Calculated properties

Calculations on LaPtBN (P4/nmm) with PBEsol yield a near-Fermi-level density of states (DOS, window half-width ≈ 0.2 eV) of 0.309 states/eV per atom, a G_Hill of 87.27 GPa, a Hill-averaged Young's modulus of 226.2 GPa, an elastic modulus C11 of 265.9 GPa, an elastic modulus C12 of 167.8 GPa and an elastic modulus C13 of 108.9 GPa.
With HSE06, we obtain for YHf2N3 (P-3m1) (uniaxial strain ε = +2% along [0001]) a near-Fermi-level density of states (DOS, window half-width ≈ 0.2 eV) of 0.215 states/eV per atom, a ΔE vs. the undeformed cell of 6.226 meV per atom and a stress along the uniaxial loading direction (positive for tension) of 8.084 GPa.
Calculations on Ti2NbAl5 (Pmmm) with PBEsol yield a near-Fermi-level density of states (DOS, window half-width ≈ 0.2 eV) of 0.440 states/eV per atom, a G_Hill of 84.13 GPa, a Hill-averaged Young's modulus of 205.8 GPa, a νH of 0.223, a longitudinal acoustic velocity (polycrystalline average) of 7.445 km/s and a S-wave velocity of the polycrystalline material of 4.443 km/s.
Calculations on BaLa2Ir (R3m) with LDA yield a near-Fermi-level density of states (DOS, window half-width ≈ 0.2 eV) of 0.994 states/eV per atom and a mean Fermi speed of 2.909 10⁵ m/s.
With r2SCAN+SOC, we obtain for AuPd2Sn2Sb (R-3m) (remark: doubtful) a near-Fermi-level density of states (DOS, window half-width ≈ 0.2 eV) of 0.423 states/eV per atom.
With r2SCAN+SOC, we obtain for CuBiOTe (P4/nmm) (uniaxial strain ε = +1.5% along [100]) a near-Fermi-level density of states (DOS, window half-width ≈ 0.2 eV) of 0.102 states/eV per atom.
With BEEF-vdW, we obtain for NiIn6 (P4/mmm) a near-Fermi-level density of states (DOS, window half-width ≈ 0.2 eV) of 0.545 states/eV per atom.
Calculations on Al4NAs3 (Amm2) with r2SCAN+D4 (remark: doubtful: the average over energy may be far from the value at the Fermi level itself, and can even change the other way) yield a near-Fermi-level density of states (DOS, window half-width ≈ 0.2 eV) of 0.076 states/eV per atom.
With OFR2, we obtain for BaSr2Zn (P4/mmm) a near-Fermi-level density of states (DOS, window half-width ≈ 0.2 eV) of 1.165 states/eV per atom and a mean Fermi speed of 2.982 10⁵ m/s.
Calculations on InTe (Fm-3m) (uniaxial strain ε = -2% along [111]) with PBEsol yield a near-Fermi-level density of states (DOS, window half-width ≈ 0.2 eV) of 0.458 states/eV per atom, a mean Fermi speed of 10.12 10⁵ m/s, a ΔE vs. the undeformed cell of 1.429 meV per atom and a stress along the uniaxial loading direction (positive for tension) of -0.754 GPa.
With LDA (VWN), we obtain for Nb2Co3Cu (R-3m) a near-Fermi-level density of states (DOS, window half-width ≈ 0.2 eV) of 1.346 states/eV per atom.
With PBEsol, we obtain for Ta2V3Cr (R-3m) (fixed Zr2V3Cr cell) a near-Fermi-level density of states (DOS, window half-width ≈ 0.2 eV) of 0.759 states/eV per atom.
With PBEsol+SOC, we obtain for ZrCuAl (P63/mmc) (fixed TiCuAl cell) a near-Fermi-level density of states (DOS, window half-width ≈ 0.2 eV) of 0.724 states/eV per atom.
With HSE06, we obtain for SrHg3Ga (I4mm) a near-Fermi-level density of states (DOS, window half-width ≈ 0.2 eV) of 0.372 states/eV per atom.
Calculations on linzhiite (FeSi2) (under biaxial strain of -0.8% in the (001) plane) with LDA yield a near-Fermi-level density of states (DOS, window half-width ≈ 0.2 eV) of 0.382 states/eV per atom, a mean Fermi speed of 2.594 10⁵ m/s, a ΔE vs. the undeformed cell of 2.095 meV per atom and a ⟨σ∥⟩ (tension positive) of -3.469 GPa.
With HSE06, we obtain for WPd3 (I4/mmm) (at a pressure of 10 GPa) a near-Fermi-level density of states (DOS, window half-width ≈ 0.2 eV) of 0.472 states/eV per atom and a mean Fermi speed of 5.456 10⁵ m/s.
With HSE06, we obtain for In3AlSb2As2 (R3m) (+2.4% biaxial strain in the (0001) plane) a near-Fermi-level density of states (DOS, window half-width ≈ 0.2 eV) of 0.025 states/eV per atom, a ΔE vs. the undeformed cell of 11.23 meV per atom and a ⟨σ∥⟩ (tension positive) of 2.398 GPa.
Calculations on Mn2CoSn (F-43m) with HSE06 yield a near-Fermi-level density of states (DOS, window half-width ≈ 0.2 eV) of 0.318 states/eV per atom, a spin polarization near the Fermi level of -20.12 % and a maximum spin magnetic moment on a single atom of 4.031 μ_B.
With HSE06, we obtain for Pt2CuAs (Fm-3m) a near-Fermi-level density of states (DOS, window half-width ≈ 0.2 eV) of 0.491 states/eV per atom and a mean Fermi speed of 6.379 10⁵ m/s.
Calculations on Ag3Ga2 (P-3m1) with MS-B86bl yield a near-Fermi-level density of states (DOS, window half-width ≈ 0.2 eV) of 0.253 states/eV per atom.
Calculations on HfRhPtGa (I-4m2) with LDA (VWN) yield a near-Fermi-level density of states (DOS, window half-width ≈ 0.2 eV) of 0.255 states/eV per atom and a mean Fermi speed of 3.110 10⁵ m/s.
Calculations on Ba2Hg3Ga (Pmm2) with AM05 (remark: doubtful) yield a near-Fermi-level density of states (DOS, window half-width ≈ 0.2 eV) of 0.459 states/eV per atom.
Calculations on Ag2InSnSb2 (R3m) (uniaxial strain ε = -0.75% along [0001]) with SCAN yield a near-Fermi-level density of states (DOS, window half-width ≈ 0.2 eV) of 0.377 states/eV per atom.
Calculations on MgRhPdGa (F-43m) with PBEsol yield a near-Fermi-level density of states (DOS, window half-width ≈ 0.2 eV) of 0.442 states/eV per atom, a mean Fermi speed of 5.119 10⁵ m/s, an isotropically averaged Drude plasma energy of 5.430 eV and a (ρλ)_avg over directions of 12.34 10⁻¹⁶ Ω m².
Calculations on Sr2N2Cl (C2/c) (fixed Ba2N2Cl cell) with SG4 yield a near-Fermi-level density of states (DOS, window half-width ≈ 0.2 eV) of 0.473 states/eV per atom.
With HSE12s+SOC, we obtain for Ti4C2AsSe (P-6m2) a near-Fermi-level density of states (DOS, window half-width ≈ 0.2 eV) of 0.310 states/eV per atom.
Calculations on HfTiZrSn (P4mm) (fixed HfTiNbSn cell) with LDA yield a near-Fermi-level density of states (DOS, window half-width ≈ 0.2 eV) of 1.262 states/eV per atom and a mean Fermi speed of 2.466 10⁵ m/s.
Calculations on Rh2FeAl (P4/mmm) with AM05 yield a near-Fermi-level density of states (DOS, window half-width ≈ 0.2 eV) of 0.748 states/eV per atom, a mean Fermi speed of 2.432 10⁵ m/s, a spin polarization near the Fermi level of -76.38 % and a maximum spin magnetic moment on a single atom of 3.171 μ_B.
Calculations on Hf2Ti2O (P-3m1) with LDA yield a near-Fermi-level density of states (DOS, window half-width ≈ 0.2 eV) of 0.835 states/eV per atom.
Calculations on GaAg3 (P-6m2) (fixed AuAg3 cell) with PBEsol yield a near-Fermi-level density of states (DOS, window half-width ≈ 0.2 eV) of 0.228 states/eV per atom, an isotropically averaged Drude plasma energy of 7.555 eV, an unscreened plasma energy in the basal plane of 7.405 eV, a free-carrier plasma energy in the c direction of 7.848 eV, a (ρλ)_avg over directions of 10.84 10⁻¹⁶ Ω m² and a ρλ perpendicular to the c-axis of 10.51 10⁻¹⁶ Ω m².
With HSE06, we obtain for Sn2SiC (P3m1) (remark: doubtful) a near-Fermi-level density of states (DOS, window half-width ≈ 0.2 eV) of 0.276 states/eV per atom.
With LDA, we obtain for Nb2CN (Pmmn) a near-Fermi-level density of states (DOS, window half-width ≈ 0.2 eV) of 0.413 states/eV per atom.